Calculated properties

Task: estimate the DFT (r2SCAN) result for a Zn atom (bonded to 4 O; 3.55 Å from the defect) (the higher in shift of 2 such) at interstitial H (charge -1; as H on metal; nearest metals Zn at 1.6 Å, In at 1.9 Å, Zn at 2.7 Å, Zn at 3.0 Å and Zn at 3.1 Å) in amorphous In-Zn oxide (In:Zn = 1:3) (remark: not checked against measurements; a learned potential made the glass; usually not the lowest form at this charge; without the cell's charged background, about 0.2 eV higher per unit of positive charge; with the core hole its sign may differ).
Answer: initial-state Zn 1s binding-energy shift (relative to its element's mean in the defect-free film) -0.03 eV and initial-state Zn 1s binding-energy shift (relative to the same atom without the defect) -0.48 eV

Q: What does DFT-LDA give for O-deficient, Tm-doped monoclinic Hf0.5Zr0.5O2 (P21/c), 6.25% of cation sites holding Tm and 1.56% of O sites empty for charge neutrality (stress-free, one quasi-random Hf15Zr15Tm2O63 cell) (remark: not checked against measurements)?
A: The mean optical permittivity is 5.05.

Task: estimate the HSE06 ΔSCF on r2SCAN geometries result for Ta_{Cd} in sphalerite-type CdTe (charge +3, atom: Cd with 4 Te at 2.80 to 3.10 Å, 4.8 Å from the defect) (remark: such values missed their lab check, which had only other elements).
Answer: core-level Cd 3d binding-energy shift (relative to the perfect crystal) 0.87 eV

Q: What does LAK on r2SCAN geometries give for AlP (space group F-43m) doped with 3.8×10²⁰ cm⁻³ Te occupying 1.56% of the P sublattice (periodic array of neutral dopants, at the undoped r2SCAN lattice, no spin-orbit coupling) (remark: the same calculation in HSE06 missed its lab check)?
A: The calculated change in the band gap on doping (between the host-like band edges) is -0.016 eV.

Q: What does RPBE//rev-vdW-DF2 give for N2H4* → 2 NH2* on acac-precovered Ir(211) (1.6 acac/nm²) (1.82 nm² cell, acac: acetylacetonate) (remark: not checked against measurements; the layer rearranges into a higher form than its reference, and a lower one may exist; the layer has a lower arrangement that the search missed; the search may have missed a lower arrangement of the layer)?
A: The reaction energy (each species adsorbed separately) is -1.86 eV.

Q: What does DFT (PBEsol) give for the band of the symmetric Hf-N stretch of N bonded to two C and Hf (mixed with the rock of CH3 bonded to N; symmetric N-C stretch of CH3 bonded to N; one mode per cell) at the reacting site after the step Zn-O-H* + Hf(NMe2)4 → Zn-O-Hf(NMe2)3* + HNMe2 (earlier: ZnMe2 binds at O-H and loses Me as CH4, then H2O replaces the grafted group's Me with OH, releasing CH4) on α-cristobalite SiO2(101) with 4.9 single silanols per nm² (1.6 nm² cell) (remark: such values missed their lab check in r2SCAN+rVV10; the product may have lower forms)?
A: The harmonic wavenumber is 520 cm-1.

Task: estimate the DFT (r2SCAN) result for one impact of a neutral 50 eV Kr atom on clean Si(100) (p(2×2), buckled dimers) (incident along the normal, on a line that passes 1.79 Å from Si at the top and 0.84 Å from Si 1.4 Å below the top, slab at 0 K, at the moment of the greatest force on the projectile) (remark: not checked against measurements; one trajectory, not a mean).
Answer: potential energy (relative to the slab at rest and the projectile far away) 12.73 eV

Task: estimate the harmonic transition-state theory on r2SCAN+rVV10//rev-vdW-DF2 result for CH3OH* dissociation to CH2OH* and H* on Mo/Si-terminated t-MoSi2(110) (remark: the same calculation in rev-vdW-DF2 missed its lab check on barriers; the barrier may be too low, as DFT didn't follow the whole path).
Answer: log10 of the forward rate constant in s⁻¹ (200 °C) -0.6, log10 of the forward rate constant in s⁻¹ (300 °C) 1.7, log10 of the forward rate constant in s⁻¹ (400 °C) 3.3, log10 of the backward rate constant in s⁻¹ (300 °C, per site at unit coverages) 6.2 and log10 of the reaction probability per collision from the gas (300 °C) -6.6

Task: estimate the PBEsol ΔSCF on r2SCAN+rVV10 geometries result for a Br atom (bonded to 3 Pt of the surface) of reacted HBr (split into Br (on Pt) and H (on Pt)) on bare (111)-oriented platinum surface (coverage 0.94 per nm²) (remark: not checked against measurements; other products may be lower).
Answer: core-level Br 3d5/2 binding-energy shift (relative to Br bonded to H in gaseous HBr, after adding the adsorbate-free surface's work function) -2.46 eV

Q: What does r2SCAN+rVV10 give for the etch step (*Ge)GeH2(OH) + HF(g) → *GeH + GeH2F(OH)(g) (HF breaking the last Ge-Ge back bond) on (111)-oriented germanium in which every top surface atom carries one H atom (1.25 nm² cell) (remark: its k-points omit Γ, so the gap may be too wide)?
A: The lowest unoccupied level of the slab (after the step, with any gaseous product gone, relative to vacuum) is -3.20 eV.

Q: What does r2SCAN on r2SCAN+rVV10 geometries give for the reaction Si-N + H2S → Si-SH + H-N of one molecule with one Si-N bond in a-Si2N2O (at one 1.75 Å bond picked as typical, with the attacked Si bonded to 1 O and 3 N, and the leaving N to 3 Si at angles of 87° and 134° to the bond) (remark: not checked against measurements; a learned potential made the glass)?
A: The energy of the molecule beside the bond before it reacts (relative to the free gas and the empty glass) is 0.48 eV.

Q: What does r2SCAN+rVV10 give for a shorted capacitor of wurtzite Al0.67Sc0.33N (0001) between Mo(110) electrodes (8 cation planes thick, ordered alloy with zigzag chains of the rarer cation, bcc Mo strained to fit the film, single domain, with Ti in place of the metal of the electrode's first plane at its top interface, polarized away from the top interface, planes counted from the interface that the polarization points away from) (remark: not checked against measurements)?
A: The density of states at the Fermi level in cation plane 7 is 0.011 per eV per cation and the density of states at the Fermi level in cation plane 8 is 0.054 per eV per cation.

Task: estimate the PBEsol on rescaled r2SCAN geometries result for sulfur trapped by the tungsten vacancy in cubic WN [Pm-3m] (S next to 3 W and 3 N, host N displaced off the lattice sites, including the vacancy's formation, S taken from H2S with release of H2, removed W referred to the pure element) (remark: not checked against measurements).
Answer: solution energy (without zero-point energy) 3.85 eV and solution energy (with zero-point energy from r2SCAN) 3.79 eV

Task: estimate the LAK ΔSCF on r2SCAN geometries result for an O atom (bonded to 1 W at 1.96 Å and 2 Hf at 2.04 to 2.36 Å; 2.4 Å from the defect's centre; 2.2 Å into the monoclinic HfO2(010) from the electrode's outer plane) at interstitial O (1.3 Å outside the electrode's outer plane) in a stack of monoclinic HfO2(010) film with W(110) top and bottom electrodes and 5.6 × 10¹⁴ cm⁻² of extra oxygen (remark: atoms' shifts narrowly missed their lab check; one small model of the interface; the shift's zero is unsure by a few tenths of an eV).
Answer: core-level O 1s binding-energy shift (relative to the mean line 3 to 5.5 Å from the metal in the monoclinic HfO2(010) without the defect) -1.10 eV

Task: estimate the HSE06-D3(BJ)//r2SCAN+rVV10 result for the ligand transfer O* + Htfac → O-H* + tfac* (tfac = trifluoroacetylacetonate), which hands tfac to a top Sn atom (originally bonded to 5 O) on (110)-oriented rutile SnO2 with a bare surface (1.29 nm² cell) (remark: not checked against measurements; sensitive to the slab's thickness).
Answer: adsorption energy before reaction (negative if bound) -1.75 eV and reaction energy (from the separated reactants to the product) -3.07 eV

Task: estimate the DFT (r2SCAN) result for cubic Ru [Fm-3m] (in tension along [110], other stresses relaxed).
Answer: distance between the Ru-Ru neighbours that the load stretches most (at 0% tensile strain) 2.676 Å, distance between the Ru-Ru neighbours that the load stretches most (at 1% tensile strain) 2.703 Å and distance between the Ru-Ru neighbours that the load stretches most (at 2.5% tensile strain) 2.743 Å

Task: estimate the PBEsol on HSE06 geometries result for Ca_{Ga} in beta-Ga2O3 (charge +1, spin 1, on the Ga site with 6 O at a mean 2.00 Å, about C1 symmetry, nucleus: Ga with 4 O at 1.81 to 1.88 Å, 4.99 Å from the atom with the most spin).
Answer: quadrupole coupling eQVzz/h of ⁶⁹Ga 30.0 MHz and net spin on the atom (in its Voronoi cell) -0.002 electrons

Q: What does r2SCAN+rVV10 give for a top Ga atom (originally bonded to 5 F) carrying 2 SCH3 (the surface has 2 F fewer) on 5-coordinated surface site of GaF3 (01-12) (2.01 nm² cell) (remark: a state may be metastable)?
A: The Bader charge of the Ga atom is 1.91 e, the total Bader charge of the ligands is -0.59 e, the outward displacement of the Ga atom is 0.30 Å, the length of the Ga atom's shortest bond to the surface is 1.91 Å and the number of the Ga atom's remaining bonds to the surface is 4.

Task: estimate the RPBE on r2SCAN geometries result for a knocked-on sulfur atom in WS2 (2H polytype, bonded to 3 W, 168-atom cell at 0 K, at r2SCAN+rVV10's lattice, kicked about 3° off [11-20], 47° from pointing at a bonded neighbour, on a line that passes 0.2 Å from the S atom 3.2 Å ahead, one trajectory after a recoil of 24.8 eV) (remark: not checked against measurements).
Answer: energy stored in the relaxed damage 6.34 eV

Q: What does DFT (PBEsol) give for the band of the Mo-Cl stretch of Cl bonded to Mo (mixed with the skeletal bend at Mo bonded to Cl and three O; one mode per cell) at the reacting site after the step O-H* + MoO2Cl2 → O-MoO2Cl* + HCl on GaAs(110) passivated with one OH group on every outermost Ga and one H atom on every outermost As (1.4 nm² cell) (remark: not checked against measurements; the product may have lower forms; rough, from few k-points)?
A: The infrared intensity (per cell, summed over both in-plane directions) is 35 km/mol.

Task: estimate the hybrid DFT (HSE06) result for Pt_{i} in cubic ZnTe [F-43m] (remark: a lower state may be missing; this method missed its lab check).
Answer: highest stable charge 1 e and lowest stable charge 0.00 e

Task: estimate the binary-encounter-Bethe (BEB) theory on G0W0 levels//ωB97X-D3(BJ) result for gaseous PbH2 (name: lead dihydride) (remark: not checked against measurements; too low, as an outer core shell is left out).
Answer: total electron-impact ionization cross section at 70 eV 5.71 Å², total electron-impact ionization cross section at 100 eV 5.06 Å², total electron-impact ionization cross section at 200 eV 3.52 Å², total electron-impact ionization cross section at 500 eV 1.87 Å² and total electron-impact ionization cross section at 1000 eV 1.09 Å²

Q: What does PBEsol ΔSCF on r2SCAN+rVV10 geometries give for an N atom (in C6H14N; bonded to 2 C, and to In of the surface) of the adsorbed product of the step SiH3(NiPr2) → SiH3* + NiPr2* on bare InAs(110) (coverage 0.64 per nm²) (remark: its lab check passed, but had no case like this; the product may have lower forms)?
A: The core-level N 1s binding energy (from the vacuum level of the adsorbate-free surface, calibrated to one measured line) is 401.48 eV.

Task: estimate the r2SCAN+rVV10 result for Bi_1 on Os(0001).
Answer: distance to the nearest Os atom (at the easiest hop's saddle) 2.70 Å, height above the clean surface's outermost atom (at the easiest hop's saddle) 2.31 Å, Bader charge (at the easiest hop's saddle) 0.36 e and magnitude of its Hirshfeld spin moment (at the easiest hop's saddle) 0.00 μB